## Ti3Ni13 (space group P-6m2, no. 187)
DFT-r2SCAN results
remark: doubtful
K0: 210 GPa

## BaSr3Po4 (space group Pm-3m, no. 221)
DFT-HSE06 results
K0: 30 GPa